Computed values

At the GGA-PBE level, orthorhombic La<sub>2</sub>Li<sub>2</sub>Ge<sub>3</sub> [Cmcm, No. 63] shows an enthalpy of formation of -0.73 eV atom⁻¹.

At the r²SCAN level, PbFCl-type barium hydride chloride shows an enthalpy of formation of -1.86 eV atom⁻¹.

According to r²SCAN, alpha-PbO2-type SnO2 [Pbcn] has an enthalpy of formation of -1.85 eV atom⁻¹. Experimentally, SnO2 (rutile, P42/mnm) has a formation enthalpy of -138.8 kcal/mol.

At the r²SCAN+rVV10 level, Tl2HfS3 [P21/m] shows an enthalpy of formation of -1.17 eV atom⁻¹.

According to r²SCAN, L21 SnFeRh<sub>2</sub> has an enthalpy of formation of -0.33 eV atom⁻¹.

At the GGA-PBE level, cubic IrCa [Pm-3m, No. 221] shows an enthalpy of formation of -0.01 eV atom⁻¹.

According to r²SCAN, Mn7Al10Bi2 [P4/nmm] has an enthalpy of formation of -0.23 eV atom⁻¹.

According to r²SCAN, orthorhombic Ru<sub>2</sub>LaB<sub>2</sub> [Fddd, No. 70] has an enthalpy of formation of -0.59 eV atom⁻¹.

According to r²SCAN+rVV10, orthorhombic Zn<sub>2</sub>HgF<sub>6</sub> [Pbcn, No. 60] has an enthalpy of formation of -2.29 eV atom⁻¹.

According to r²SCAN, monoclinic WKCsO<sub>4</sub> [C2/m, No. 12] has an enthalpy of formation of -2.36 eV atom⁻¹.

At the r²SCAN+rVV10 level, tetragonal Tc<sub>5</sub>Hf<sub>6</sub>Mg<sub>2</sub>Na<sub>2</sub> [I4/mmm, No. 139] shows an enthalpy of formation of -0.30 eV atom⁻¹.

According to r²SCAN+rVV10, triclinic BaSeS [P-1, No. 2] has an enthalpy of formation of -1.66 eV atom⁻¹.

According to r²SCAN+rVV10, KLa3P2Te2 [R-3m] has an enthalpy of formation of -1.75 eV atom⁻¹.

According to GGA-PBE, KLiIr4B4 [P4/mmm] has an enthalpy of formation of -0.29 eV atom⁻¹.

According to r²SCAN, monoclinic ordered PtBr<sub>1.5</sub>Cl<sub>0.5</sub> [P2<sub>1</sub>, No. 4] has an enthalpy of formation of -0.36 eV atom⁻¹.

According to r²SCAN+rVV10, cubic SnTlCsCl<sub>6</sub> [F-43m, No. 216] has an enthalpy of formation of -1.59 eV atom⁻¹.

At the r²SCAN level, orthorhombic KB<sub>4</sub>CN<sub>3</sub> [Cmcm, No. 63] shows an enthalpy of formation of -1.01 eV atom⁻¹.

According to r²SCAN+rVV10, orthorhombic lanthanum indium oxide has an enthalpy of formation of -2.86 eV atom⁻¹.

At the GGA-PBE level, tetragonal Ni<sub>2</sub>NaP<sub>2</sub> [I4/mmm, No. 139] shows an enthalpy of formation of -0.53 eV atom⁻¹.

According to r²SCAN, orthorhombic Ga<sub>2</sub>ZnCaO<sub>5</sub> [Cmcm, No. 63] has an enthalpy of formation of -2.23 eV atom⁻¹.

At the r²SCAN level, Mo<sub>6</sub>HgS<sub>8</sub> Chevrel phase shows an enthalpy of formation of -0.74 eV atom⁻¹.

At the r²SCAN+rVV10 level, cubic Y<sub>7</sub>S<sub>8</sub> [Fm-3m, No. 225] shows an enthalpy of formation of -2.38 eV atom⁻¹.

At the vdW-DF-cx level, Cu2WSe4 [I-42m] shows an enthalpy of formation of -0.25 eV atom⁻¹.

According to r²SCAN, Li4MgZnO4 [P-3m1] has an enthalpy of formation of -2.08 eV atom⁻¹.